Simulation summary

compound	symmetry	case	functional	net spin on the atom (in its Voronoi cell) [electrons]
monoclinic HfO2	P21/c	Ta on Hf's site next to Zr on Hf's site, charge -1, spin 1, about C1 symmetry, nucleus: Ta with 7 O at 2.10 to 2.26 Å, part of the defect and with the most spin	r2SCAN on HSE06 geometries	1.169